[DFT-r2SCAN] non-crystalline As14Ge11Se48Te27 (remark: a learned potential made the glass): static relative permittivity = 13.478
[DFT-r2SCAN] non-crystalline 53.7SnO2-18.1Ga2O3-16.1In2O3-12.1ZnO (mol%) (remark: a learned potential made the glass): static relative permittivity = 14.155
[DFT-r2SCAN] non-crystalline Si0.65Zr0.19Mg0.16O0.684N0.771 (remark: a learned potential made the glass): static relative permittivity = 11.154
[DFT-r2SCAN] amorphous Hf48Si22Al21La9 oxide (remark: a learned potential made the glass): static relative permittivity = 13.153
[DFT-r2SCAN] non-crystalline 67.5ZnO-22.7In2O3-9.8SnO2 (mol%) (remark: a learned potential made the glass): static relative permittivity = 13.606
[DFT-r2SCAN] amorphous Zr56Si28Al11Hf5 oxide (remark: a learned potential made the glass): static relative permittivity = 13.564
[DFT-r2SCAN] non-crystalline Zr0.82La0.18O0.916N0.663 (remark: a learned potential made the glass): static relative permittivity = 28.206
[DFT-r2SCAN] non-crystalline 55In2O3·45Ga2O3 (remark: a learned potential made the glass): static relative permittivity = 14.331
[DFT-r2SCAN] non-crystalline Si0.6Al0.4O1.4N0.267 (remark: a learned potential made the glass): static relative permittivity = 5.907
[DFT-r2SCAN] non-crystalline 50.4Ta2O5-40.6ZnO-9SiO2 (mol%) (remark: a learned potential made the glass): static relative permittivity = 16.184
[DFT-r2SCAN] amorphous Si93B7 oxynitride with 79% N (remark: a learned potential made the glass): static relative permittivity = 7.528
[DFT-r2SCAN] non-crystalline 60.2ZnO-23.7GeO2-7.5Ga2O3-8.6ZrO2 (mol%) (remark: a learned potential made the glass): static relative permittivity = 11.888
[DFT-r2SCAN] amorphous B62Ti17Si15Al6 oxide (remark: a learned potential made the glass): static relative permittivity = 5.405
[DFT-r2SCAN] non-crystalline Al0.55Zr0.28Hf0.17O0.917N0.539 (remark: a learned potential made the glass): static relative permittivity = 16.864
[DFT-r2SCAN] non-crystalline Al0.53Mg0.47O0.543N0.481 (remark: a learned potential made the glass): static relative permittivity = 10.110
[DFT-r2SCAN] amorphous Hf69Zr16Mg15 oxide (remark: a learned potential made the glass): static relative permittivity = 19.554